Computed values

scandium platinum silicide (ScPtSi) (space group #62) / DFT-r2SCAN / smallest principal plasma frequency 3.02 eV / largest principal plasma frequency 5.10 eV / intraband plasma frequency for a-axis polarisation 3.11 eV / plasma frequency ωp along b 5.10 eV / ħω_p,c 3.02 eV / rms electron velocity at the Fermi level 5.17 10⁵ m/s